DFT results

Y$_2$InGaN$_4$ [R3m, no. 160] was studied in DFT (PBEsol), where its E$_f$ equals -0.85 eV/atom. Within MACE-MPA-0 (machine-learned potential), HYO$_2$ [Pmn2$_1$, no. 31] is found to have an atomic volume of 11.8 Å3/atom.